Crystal	Space group	Method	Computed least direct gap [eV]	experimental value
tetragonal ordered CdTe₀.₂S₀.₈	I4̄m2, no. 119	HSE06 hybrid DFT	1.39	CdTe0.2S0.8 (alloy, wurtzite, P63mc): optical gap 2.0 eV (film, direct allowed transition, optical transmission)
tetragonal Bi₂FInO₄	P4/mmm, no. 123	HSE06 hybrid DFT	2.88	-